Simulation summary

compound & case & theory & remark & base-10 logarithm of the uptake rate on W(110) relative to HfO2 at 150 °C \\
\hline
W(110) (clean) vs. a-HfO2 (6.7 OH nm⁻²) & initial uptake of tetrakis(dimethylamido)hafnium after the inhibitor pyrrole (100 Pa; a full layer wherever it stays), gas-phase precursor at a pressure of 10 Pa & transition-state theory on rev-vdW-DF2//r2SCAN+rVV10 (no better than guessing on published processes) & this method missed its lab check on sticking probabilities; first steps on ideal surfaces, not a film's selectivity; one patch of a glass that a learned potential made; this approach missed its lab check on selectivity; uptake on HfO2 is rough; uptake on W(110) is rough & -14.1 \\